## hexagonal Y2TiAg6 (No. 191)
DFT (PBEsol) results
lowest optical phonon at the zone centre (negative if imaginary): 50.61 cm⁻¹

## tetragonal Ta4Ru3Co (No. 139)
SevenNet-0 (machine-learned potential) results
lowest optical phonon at the zone centre (negative if imaginary): -74.35 cm⁻¹

## orthorhombic Ca2PtAu (No. 38), [100] axis strained uniaxially by +2.4%
hybrid DFT (HSE06) results
lowest optical phonon at the zone centre (negative if imaginary): 65.82 cm⁻¹

## cubic CsSrH3 (No. 221), [001] axis strained uniaxially by +2%
DFT (LDA) results
lowest optical phonon at the zone centre (negative if imaginary): 62.96 cm⁻¹
mean electronic relative permittivity: 3.595
long-wavelength refractive index (mean over directions): 1.896
birefringence (extraordinary less ordinary index): 0.003

## tetragonal Fe4CoPd2Ni (No. 139)
EAM (force field) results
lowest optical phonon at the zone centre (negative if imaginary): 73.64 cm⁻¹

## tetragonal Hf2MnIr2NiAl2 (No. 115)
PET-OMat-S (machine-learned potential) results
lowest optical phonon at the zone centre (negative if imaginary): 90.42 cm⁻¹

## orthorhombic Cl (No. 64), at 1.5 GPa
PET-OMAD-S+D3(BJ) (machine-learned potential) results
remark: doubtful: it relaxed to a cell whose proportions differ from the given one's by over 8%
lowest optical phonon at the zone centre (negative if imaginary): 22.58 cm⁻¹

## rhombohedral Sc4Ag2CuAl (No. 166)
PET-OMat-S (machine-learned potential) results
lowest optical phonon at the zone centre (negative if imaginary): 66.52 cm⁻¹

## tetragonal Sc5SiTe4 (No. 87)
PET-OMAD-S (machine-learned potential) results
lowest optical phonon at the zone centre (negative if imaginary): 59.90 cm⁻¹

## BaPbZr2O6 (Pmm2)
SevenNet-l3i5 (machine-learned potential) results
lowest optical phonon at the zone centre (negative if imaginary): 47.90 cm⁻¹

## rhombohedral KBiSTe (No. 160)
optPBE-vdW results
lowest optical phonon at the zone centre (negative if imaginary): 59.49 cm⁻¹

## IrPd5Si3 (I-4m2)
PET-OMat-S (machine-learned potential) results
lowest optical phonon at the zone centre (negative if imaginary): 77.34 cm⁻¹